Computed values

NbCoB₂ (Pnma), zinc on the cobalt site, 1 in 8 by r2SCAN+rVV10 => density of states within about 0.4 eV of the Fermi level 0.476 states/eV per atom
Ni₅SiSe₂ (I4/mmm) by PBEsol+DMFT => largest lasting moment of a d shell in the paramagnet 0.082 μB, largest instantaneous moment of a d shell 1.022 μB, mass enhancement of the quasiparticles 1.332